1. gaseous Ru(EtCp), name: (ethylcyclopentadienyl)ruthenium: B2GP-PLYP-D3(BJ)//ωB97X-D3(BJ) quartet–doublet electronic energy gap (E_Q − E_D) 0.52 eV
2. gaseous TiCp(NH2)⁻, doublet, anion of: amido(cyclopentadienyl)titanium: ωB97M-V//ωB97X-D3(BJ) (remark: a ground state's spin is unsure; spin-contaminated; more diffuse functions might bind the anion more; the ion is at best metastable) quartet–doublet electronic energy gap (E_Q − E_D) 0.09 eV
3. gaseous RuHCl3⁻, doublet, anion of: trichlorohydridoruthenium: B2GP-PLYP-D3(BJ)//ωB97X-D3(BJ) (remark: a ground state's spin is unsure; spin-contaminated) quartet–doublet electronic energy gap (E_Q − E_D) 0.01 eV
4. gaseous Mo(PhEt)(CO)2⁺, doublet, cation of: dicarbonyl(ethylbenzene)molybdenum: r2SCAN-D4//ωB97X-D3(BJ) quartet–doublet electronic energy gap (E_Q − E_D) 0.33 eV